r2SCAN meta-GGA predicts that O substituting for B in AlB2-type YB2 in P6/mmm (1 in 16) has a lattice constant a of 3.330 Å, a lattice constant c of 3.828 Å, a mean distance from the doped site to its 3 nearest neighbours of 2.167 Å and a change in volume per atom of 0.752 %.
LC-ωPBE gives KSn2Se4 in Cm a computed band gap of 6.72 eV.
MS1 gives a neutral Zr vacancy (Vac_Zr) (next to 5 Ni, 7 V and 4 Zr) in ZrVNi in Amm2 (simulation box of 36 atoms) a density of states within about 0.4 eV of the Fermi level of 1.135 states/eV per atom.
DFT-LDA predicts that a substitutional P impurity at the As site (P_As) (8-fold site) in Ca6As3O2 in Fmmm (site fraction 1/9) (remark: doubtful: it includes the strain energy of another functional's geometry) has a substitution energy of 0.10 eV.
HSE06 hybrid DFT predicts that a (11-20)-oriented Ba2Pt6GeAs surface in R-3m (10.0 Å thick film) (remark: doubtful: it includes the strain energy of another functional's geometry) has a surface energy of 0.85 J/m2.
DFT (PBEsol) gives Cr2Rh3Pt4 in C2/m (remark: not the ground state) a computed band gap of 0.00 eV.
HSE06 hybrid DFT gives a substitutional S impurity at the Cl site (S_Cl) in a sheet of Y2GeCl2 (site fraction 1/14) a computed widest gap near the Fermi level of 0.460 eV and a computed gap between filled and empty levels of 0.000 eV.
r2SCAN+rVV10 predicts that a (100)-oriented Cd2Hg2ZnSe5 surface in I-4m2 (6.4 Å thick film) has an electron affinity of 4.38 eV.
HSE12 predicts that MnCr2GeS6 in R3 has a computed gap between filled and empty levels of 1.464 eV and a largest spin moment on one atom of 4.489 μB.
r2SCAN+rVV10 gives a (101)-oriented Ti4IrCo surface in P4/mmm (11.5 Å thick film) a density of states within about 0.2 eV of the Fermi level of 0.708 states/eV per atom, a spin polarisation near the Fermi level of 1.05 % and a largest spin moment on one atom of 1.283 μB.
mBEEF gives a neutral Ag vacancy (V_Ag) (next to 7 Ag, 2 Au and 3 Pd) in PdAuAg4 in C2/m (simulation box of 36 atoms) a density of states within about 0.4 eV of the Fermi level of 0.270 states/eV per atom.
HSE06 hybrid DFT gives Br substituting for O (2-fold site) in wolframite-type InVO4 in P2/c (1 in 16) a substitution energy of 1.82 eV.